First-principles data

When the O atom (of those within 4 Å) whose 1s level changes most at an O vacancy (charge 0) in amorphous In-Ga-Zn oxide (In:Ga:Zn = 1:1:4) is calculated with r²SCAN with half a core hole (remark: such values missed their lab check; a learned potential made the glass; some sites may ionize in a larger cell; some sites include a lasting rearrangement of the glass), the O K-edge XANES centre-of-gravity shift relative to the defect-free host at the same atom, averaged over the 3 sites coordinated by 1 In, 1 Ga and 2 Zn is -0.20 eV and the O K-edge XAS centroid shift versus the same atom in the defect-free cell, averaged over 5 sites with 4 Zn neighbours is -0.24 eV.
We ran r²SCAN-D4//ωB97X-D3(BJ) on an intermediate of the gas-phase ligand exchange IrF6 + Ga(CH3)3 → Ir(CH3)F5 + Ga(CH3)2F (quartet, whose only reacting bonds are the old Ir-F and the new Ga-F) (remark: not checked against measurements; strong spin-orbit coupling is left out) and found that its ΔH_298 with respect to the isolated reactants is -134.2 kJ/mol.
When an O atom (neighbours Ga at 1.81 Å (which has 4 O), Ga at 1.86 Å (4 O), Ga at 2.11 Å (5 O)) in amorphous indium-gallium oxide (1:5 In:Ga) (defect-free, quenched sample 6, 1 eV broadening, energy scale calibrated to ZnO's measured peak) is calculated with LAK with a full core hole on r²SCAN geometries (remark: such values missed their lab check; a learned potential made the glass), the O K-edge XANES onset energy at σ = 0.25 Mb is 532.53 eV, the spectral centroid E_c of the oxygen K-edge absorption in the range 528 to 548 eV is 539.09 eV, the X-ray absorption peak energy E_p (O K edge, 1st of 3 peaks) is 534.2 eV, the O K-edge absorption peak energy (2nd of 3 peaks) is 539.7 eV and the photon energy at the 3rd of 3 O K-edge absorption maxima is 544.8 eV.
When an N atom (bonded to 2 C and Hf) of intact adsorbed HfCp(NMe2)3 on fluorinated monoclinic HfO2(001) with 7.6 × 10¹⁴ bridging F atoms/cm² (coverage 0.95 per nm²) is calculated with r²SCAN+rVV10 (remark: one of several forms of this termination; the surface is metastable, as it has a lower form), the interatomic distance between bonded N and C atoms is 1.46 Å, the interatomic distance between bonded N and Hf atoms is 2.07 Å and the perpendicular height above the outermost heavy atom of the adsorbate-free substrate is 3.2 Å.
We ran HSE06 on interstitial Ag (Ag_i) in cubic CdS [F-43m] (with the pure elements as reservoirs) (remark: a lower state may be missing; not checked against measurements) and found that its defect formation energy E^f for a mid-gap Fermi level is 0.67 eV, its thermodynamically stable charge state at E_F = E_VBM + E_g/2 is 1 e and its E_form at the VBM (q = +1) is -0.38 eV.
When the transition state of the gas-phase oxidative addition Ru(tmm)(CO)2 + H2S → RuH(tmm)(SH)(CO)2 (triplet path; tmm: trimethylenemethane) is calculated with ωB97X-D3(BJ), the S-H distance (breaking bond) is 1.70 Å, the breaking-bond S-H MBO is 0.44, the Ru···S separation in the nascent bond is 2.38 Å, the Ru–S Mayer bond order (forming bond) is 0.70, the Ru···H separation in the nascent bond is 1.70 Å and the Ru–H Mayer bond order (forming bond) is 0.48.
When a Si substitutional on As neighboring an As monovacancy (Si_As–V_As) in GaAs (charge +1, spin 1/2, about Cs symmetry, nucleus: Ga with 3 As at 2.45 to 2.46 Å, with the most spin) is calculated with HSE06 (remark: this charge is never the stable one; the isotropic part lacks core polarization), the ⁶⁹Ga isotropic hyperfine coupling is 787 MHz and the b(⁶⁹Ga) (axial hf term, A∥ = a + 2b) is 70.0 MHz.
When an In atom (with a share of the trapped electrons; neighbours O at 2.07, 2.17 and 2.18 Å; nearest metal In at 2.89 Å; 1.57 Å from the defect) at an O vacancy with one H 2.6 Å away (charge -1; as H on metal; the missing O was bonded to 2 In and 2 Zn; the metals nearest to the vacant site are In at 1.6 Å, In at 1.9 Å, Zn at 2.6 Å, Zn at 2.7 Å and Zn at 2.9 Å) in amorphous In-Ga-Zn oxide (In:Ga:Zn = 5:1:6) is calculated with r2SCAN (remark: such values missed their lab check, which had only other elements; a learned potential made the glass; it may ionize in a larger cell; metals trap two of the electrons, and in HSE06 such forms are almost never as stable as charge +1), the ¹¹⁵In quadrupolar coupling constant C_Q is -375 MHz and the quadrupole asymmetry parameter η is 0.73.
We ran r2SCAN on an O atom (bonded to 1 Ga and 2 Zn; 3.22 Å from the defect) at an O vacancy (charge +2; the missing O was bonded to 2 Ga and 1 Zn; nearest metals Ga at 1.8 Å, Zn at 2.5 Å, Ga at 2.6 Å, Ga at 2.7 Å and Ga at 3.4 Å) in amorphous gallium-zinc oxide (1:1 Ga:Zn) (remark: such values missed their lab check; a learned potential made the glass; includes a lasting rearrangement of the glass) and found that its NQCC C_Q for ¹⁷O is 5.23 MHz and its quadrupole asymmetry parameter η is 0.75.
We ran optB88-vdW//rev-vdW-DF2 on the reaction Ni(CH3C(CH2)CH3)Cl* → NiCl* + CH3C(CH2)CH3* on Al-terminated NiAl(100) (remark: this method puts whole depositions too far uphill; a bond is so stretched that an adsorbate may be little more than its pieces) and found that its ΔE_r (each adsorbed species calculated separately) is -0.26 eV.
We ran r²SCAN+rVV10 on r²SCAN geometries on one impact of a neutral 15 eV Ar atom on bare GaN(10-10) slab (incident along the normal, aimed at a point 0.1 Å from the middle of the widest gap between the top atoms, on a line that passes 1.64 Å from N at the top and 1.73 Å from Ga 0.3 Å below the top, slab at 0 K, at the moment of the greatest force on the projectile) (remark: not checked against measurements; one trajectory, not a mean) and found that its potential energy U, with U = 0 for the slab at rest and the projectile infinitely far away is 9.80 eV.
We ran HSE06 on an O atom (bonded to 3 Hf at 2.03 to 2.07 Å; 2.4 Å from the defect's centre; 1.9 Å into the amorphous HfO2 from the interface) at an O vacancy (charge 0; 1.8 Å into the amorphous HfO2 from the interface) in a stack of a-HfO2/a-InGaZnO4 stack (remark: one small model of the interface; this charge may be bound only by the small cell) and found that its O IAO charge (ground state) is -0.69 e.
We ran DD-PBE0 on r²SCAN geometries on a single Rh impurity atom in glassy SiOₓ with x = 1.75 (charge 0, mean over cells) (remark: not checked against measurements; the glass is a bond-switching model) and found that its activation barrier for moving 10 Å from the ground-state site is 1.62 eV.
We ran optB86b-vdW on r²SCAN geometries on an In substitutional on Mo (In_Mo) in MoSi2 [I4/mmm] (rich limits set by the pure elements or spontaneous vacancies, ignoring other compounds) (remark: not checked against measurements; may not be converged with the cell's size) and found that its heat of solution of bulk indium at the Mo-rich limit is 5.21 eV and its heat of solution of bulk indium at the Si-rich limit is 3.83 eV.
When the product complex of the gas-phase protolysis Ru(acac)2(CO)2 + HCl → Ru(acac)Cl(CO)2 + Hacac (singlet; Hacac: acetylacetone (enol), acac: acetylacetonate) is calculated with ωB97X-D3(BJ), the molar entropy at 298 K and 1 bar referenced to the isolated reactants is -132.5 J/(mol K) and the sum of Hirshfeld charges on the atoms of the first reactant is 0.21 e.
When CuPd [Pm-3m] (in shear on (110) along [1-11], other stresses relaxed) is calculated with r2SCAN (remark: past the first instability in r2SCAN), the volume strain ε_V under 12.2% applied shear strain is 0.2 % and the volume strain ε_V under 14% applied shear strain is 0.2 %.
We ran r²SCAN-D4/SMD//B3LYP-D4 on OH⁻ attack on the Si-C bond of Si(OH)-CH2 at one corner of cage Si4(CH2)6, the remaining corners capped with H, in water (cluster model of SiC) (3 further explicit waters, etchant at 1 mol/L, associative path) (remark: this method missed its lab check) and found that its ΔG of the reactant complex vs. separated reactants (25 °C) is -4.4 kJ/mol, its free energy of the Si–O bond-forming transition state TS1 relative to the isolated reactants at 25 °C is 86.8 kJ/mol, its G_rel of the intermediate (adduct, 25 °C, separated reactants as reference) is 79.5 kJ/mol, its Gibbs free energy change ΔG on going from the separated reactants to the second TS (Si–C scission and hydrogen transfer) at 25 °C is 125.6 kJ/mol and its Gibbs energy ΔG of the post-reactive complex relative to the reactants at infinite separation (25 °C) is -73.5 kJ/mol.
We ran RPBE//r²SCAN+rVV10 on the reaction Pb(OCH3)* + F* + CH3OH(g) → Pb(OCH3)2* + HF(g) at a top Pb atom (originally bonded to 7 F) on β-PbF2 (111) surface (1.35 nm² cell) (remark: not checked against measurements; may include a rearrangement of the surface) and found that its reaction energy of ligand uptake is 0.81 eV.
When interstitial H (H_i) in quartz-type GeO2 (net spin 1 μB at charge 0 and 0 μB at charge -1) is calculated with HSE06 + one-dimensional multiphonon theory (remark: one charge is never the lowest (negative U); one vibration describes it poorly; from an extrapolated curve; other routes probably dominate; depends on where the coupling is taken; such values missed their lab check badly, and real capture can be far faster), the direct NMP hole capture cross section, 300 K, charge state -1 is 1.3e-19 cm², the direct NMP hole capture cross section, 150 K, charge state -1 is 2.9e-20 cm², the direct NMP hole capture cross section, 450 K, charge state -1 is 7.7e-19 cm², the direct multiphonon hole capture coefficient at 300 K for the defect in charge state -1 is 4.8e-13 cm³/s and the activation energy of the hole capture cross section near 300 K for charge state -1 is 0.09 eV.
When the reaction Cu* + CO(g) → Cu(CO)* at a top Cu atom (originally bonded to 3 Cl) on CuCl(110) (1.60 nm² cell) is calculated with rev-vdW-DF2//r²SCAN+rVV10 (remark: not checked against measurements; the whole slab distorted, so it may not be the real surface), the reaction energy of ligand uptake is -0.96 eV.
When a Mn substitutional on Sn (Mn_Sn) in cassiterite (SnO2) (charge +1, spin 2, about C2v symmetry, nucleus: Mn with 6 O at 1.85 to 2.05 Å, part of the defect and with the most spin) is calculated with DD-PBE0 on HSE06 geometries, the net unpaired spin inside the atomic Voronoi polyhedron is 2.953 electrons.
We ran r²SCAN+rVV10 on the reaction OH(surface) + HBr(g) → Br(surface) + H2O(g) on reconstructed hydroxylated hexagonal La2O3(0001) (OH-terminated) with 2.5 OH/nm² replaced by Br (1.20 nm² cell) (remark: not checked against measurements; a rebuilt layer, which a real surface needn't reach) and found that its average reaction energy from 0.8 per nm² to this coverage is -1.16 eV.
We ran transition-state theory with Eckart tunneling on ωB97M-V//ωB97X-D3(BJ) on the ligand-exchange pathway from WH3F3 + SiH4 to WH4F2 + SiH3F in the gas phase (remark: not checked against measurements) and found that its log10 of the per-collision reaction probability at 100 °C in the high-pressure limit is -9.4, its log10 of the per-collision reaction probability at 200 °C in the high-pressure limit is -8.4, its log10 of the per-collision reaction probability at 300 °C in the high-pressure limit is -7.7 and its log10 of the per-collision reaction probability at 400 °C in the high-pressure limit is -7.1.
We ran r²SCAN+rVV10 on SiH2(NMe2)2 adsorbed on Si(111), with one H on each top Si atom (coverage 0.87 per nm², intact) (remark: not checked against measurements) and found that its binding energy to the surface (negative if bound) is -0.39 eV.